First-principles data

CoCu$_2$Pt (I$\bar{4}$m2, #119) was studied in EAM (force field), where its average volume per atom equals 11.9 A^3/atom.

Within r2SCAN, neutral antisite Ga on the Ca sublattice (Ga$_\text{Ca}$) in CaGaPt (P$\bar{6}$m2, #187) (relative to the pure elements, supercell of 36 atoms) is found to have a defect formation enthalpy ΔH$_f$ of 1.78 eV.

Within r2SCAN, a (100)-oriented surface of TaTi (P4/nmm, #129) (slab thickness = 4.9 Å) is found to have a specific surface energy of 2.09 J/m2.

A (110)-oriented surface of In$_3$NP$_2$ (Cmc2$_1$, #36) (slab thickness = 3.8 Å) was studied in HSE06, where its ionization energy equals 6.04 eV.

Within r2SCAN, Al$_4$As$_4$InP (Cm, #8) is found to have a hole effective mass m$_h$* harmonically averaged over directions of 0.294 mₑ.

A (110)-oriented surface of Cl$_2$HgO$_2$Pb$_2$ (C2/m, #12) (slab thickness = 3.7 Å) was studied in r2SCAN, where its calculated lowest direct bandgap equals 3.675 eV.

A Cr-on-Pt substitution (Cr$_\text{Pt}$) (4-fold site) in Pt$_2$Si (P31m, #157) (substituted fraction x = 1/18) was studied in HSE06, where its DOS near E$_F$ (about ±0.4 eV) equals 0.136 states/eV per atom, its spin polarization around the Fermi energy equals -0.51 %, its net spin magnetisation per cell equals 4.533 Bohr magnetons and its maximum local spin moment equals 3.553 Bohr magnetons.

Neutral antisite Co on the Ru sublattice (Co$_\text{Ru}$) in CoMnRuSi (F$\bar{4}$3m, #216) (relative to the pure elements, supercell of 32 atoms) was studied in r2SCAN, where its defect formation enthalpy ΔH$_f$ equals -0.08 eV.

A (100)-oriented surface of α-cristobalite GeO$_2$ (P4$_1$2$_1$2, #92) (slab thickness = 5.0 Å) was studied in TM, where its E$_{vac}$ − E$_{CBM}$ equals 4.43 eV.

A (11$\bar{2}$0)-oriented surface of AsIn$_4$PSb$_2$ (P3m1, #156) (slab thickness = 11.0 Å) was studied in optB88-vdW, where its E$_{vac}$ − E$_{CBM}$ equals 4.34 eV.

Within PBEsol, neutral antisite Si on the Ge sublattice (Si$_\text{Ge}$) (site 3 of 4) in Ge$_5$Si$_3$ (Amm2, #38) (supercell of 48 atoms) is found to have a calculated E$_{LUMO}$ − E$_{HOMO}$ of 0.184 eV.

Within r2SCAN+D4, an As-on-S substitution (As$_\text{S}$) (site 2 of 3) in Cd$_5$S$_3$Te$_2$ (Cm, #8) (substituted fraction x = 1/9) (remark: doubtful: the moment doesn't fit the electron count, so bands are partly filled on this k-mesh) is found to have a net spin magnetisation per cell of 0.555 Bohr magnetons and a maximum local spin moment of 0.146 Bohr magnetons.